| formula | space group | system | theory | remark | result | experiment |
|---|---|---|---|---|---|---|
| orthorhombic magnesium silicon nitride | Pna2$_1$, orthorhombic | - | PBEsol+D3 | - | theoretical E$_{gap}$ 4.14 eV | band gap 5.6 eV (X-ray emission and absorption) |
| ordered Ba$_{0.5}$Sr$_{0.5}$TiO$_3$ | I4mm, tetragonal | - | DFT (PBE) | - | formation energy from the elements -3.14 eV per atom | - |
| FePdSi$_2$ | P2$_1$, monoclinic | (0 0 1) slab, 14.0 Å slab | DFT (PBE) | doubtful | mean nearest-neighbor separation 2.349 Å; extent of the slab's atomic coordinates along the surface normal 12.76 Å; minimum interatomic distance 2.281 Å | - |
| ScGe | Cmcm | (001) surface, 9.3 Å film | PET-OMat-S (machine-learned potential) | - | surface energy per unit area 1.16 J m-2 | - |
| Fe$_3$Co | Immm, orthorhombic | (0 1 0) slab, 4.0 Å slab | DFT-LDA | - | E$_{vac}$ − E$_F$ 4.57 eV | - |
| WMoTe3S | - | sheet | DFT (PBEsol) | doubtful: it includes the strain energy of another functional's geometry | mixing energy relative to isostructural WMoS$_4$ and WMoTe$_4$ sheets 21.46 meV per atom | - |
| C54 titanium disilicide | Fddd, orthorhombic | (1 0 0) slab, 6.0 Å slab | PW91 | doubtful: it includes the strain energy of another functional's geometry | surface energy per unit area 2.04 J m-2 | - |
| ordered MoS$_{1.25}$Se$_{0.75}$ | P3m1, trigonal | In$_\text{Mo}$ defect (site 1 of 4), 1 of 12 replaced | PBE+D3(BJ) | - | ΔE$_{sub}$ 4.56 eV | - |
| zinc blende cadmium(II) telluride | - | - | DFT (PBEsol) | - | theoretical E$_{gap}$ 0.65 eV | band gap 1.5 eV (bulk) |
| ordered In$_{0.6}$Al$_{0.2}$Ga$_{0.2}$N | Cm, monoclinic | - | GFN1-xTB (tight binding) | - | incompressibility 84 GPa | - |
| ordered Ba$_{0.25}$Sr$_{0.25}$Ca$_{0.5}$NbO$_3$ | I4mm, tetragonal | - | DFT (PBE) | - | formation energy from the elements -2.79 eV per atom | - |
| orthorhombic platinum monosilicide | Pnma, orthorhombic | (0 1 0) slab, 7.3 Å slab | DFT (PBE) | - | surface energy per unit area 1.42 J m-2 | - |
| Ni$_4$AuCuSn$_2$ | R$\bar{3}$m, rhombohedral | Cd$_\text{Sn}$ defect, 1 of 8 replaced | BLYP | - | electronic density of states near the Fermi level (within about 0.4 eV) 0.548 states/eV per atom | - |
| MnFeGa$_2$F$_{10}$ | C2/m, monoclinic | - | DFT (PBEsol) | - | total magnetic moment per atom 0.64 Bohr magnetons per atom | - |
| diamond (carbon) | - | (1 1 0) slab, d$_{slab}$ = 7.5 Å, hydrogen termination | r2SCAN meta-GGA | - | valence band maximum below the vacuum level 3.20 eV | - |
| SrCaOsH$_6$ | F$\bar{4}$3m, cubic | Re$_\text{Os}$ defect, 1 of 4 replaced | DFT (PBEsol) | - | net spin magnetization integrated over the cell 0.999 μ_B; largest local magnetic moment (spin contribution) 0.793 μ_B | - |